{"compound": "O₈SnSr₄Ti", "space_group": "C2/m", "method": "rigid-ion Morse (force field)", "remark": "doubtful: the cell and its end members may not have kept one structure", "mixing enthalpy with respect to Cmce Sr₂SnO₄ and Cmce Sr₂TiO₄ [meV atom⁻¹]": -1.805}